Simulation summary

According to PBEsol ΔSCF on r2SCAN+rVV10 geometries, a surface Hf atom (bonded to 6 O, and to O of the adsorbate; 1.6 Å below the adsorbate-free surface's top heavy atom; one of 3 alike) beside intact adsorbed Co(CO)3(NO) on surface-hydroxylated m-HfO2(-111) (2.3 OH_t and 2.3 OH_br per nm²) (at a coverage of 0.76/nm²) (remark: its lab check passed, but had no case like this; its calibration, in a metal, may not carry over; a bond of the surface opens; less sure for a transition metal in a compound) has a core-level Hf 4f7/2 binding energy (from the vacuum level of the adsorbate-free surface, calibrated to one measured line) of 21.12 eV.